Calculated properties

Q: What does r²SCAN+U with the gap of HSE06, with independent particles give for NiTeO3 (Pnma) (gap: HSE06, wavelength: 281, period: 113, width: 34, height: 170)?
A: The film refractive index at 281 nm is 2.78 and the thin-film extinction coefficient (k) at λ = 281 nm is 0.27.